Calculated properties

Calculations on Pd$_{2}$RuNiGe$_{2}$ (#187) with DFT (PBEsol) yield a volume of 13.7 Å^3/atom.

Calculations on γ-TiAl (#123) (+1% uniaxial strain along [100]) with DFT (PBEsol) yield a volume of 15.9 Å^3/atom.

With SCAN, we obtain for TaNbAsP (#156) (remark: doubtful) an average v$_{F}$ of 3.147 10⁵ m/s.

Calculations on Ge$_{2}$N$_{2}$O (#36) with PBE0@PBE yield a theoretical min. direct gap of 5.144 eV.